According to r²SCAN+rVV10, a free-standing (111) slab of polar orthorhombic (Pca21) Hf0.5Zr0.5O2 with 3 cation layers (c-axis polarization, alternating hafnium and zirconium planes, uncovered surfaces) (remark: not checked against measurements; includes the effect of the field from its faces' net charge) has an excess normal force per unit width per face along the 7.14 Å cell edge (positive in tension) of 3.23 N/m, a half the slab's total excess 2D stress perpendicular to the 7.14 Å lattice vector (tensile positive) of 2.64 N/m and an unsigned excess shear stress τ per film face along the cell's 7.14 Å side of 0.45 N/m.